Simulation summary

Q: What does DFT (r2SCAN) give for Ti2MoReRh2C3 [R3m]?
A: The density is 9.87 g/cm³, the energy above the convex hull of competing phases is 92 meV/atom, the atomisation energy per atom is 6.74 eV atom⁻¹ and the D(EF) is 0.45 per eV per atom.

Task: estimate the r2SCANh result for Cu16PdIn8Al8S31 [P1, triclinic].
Answer: magnetization M 0.0 μ_B/atom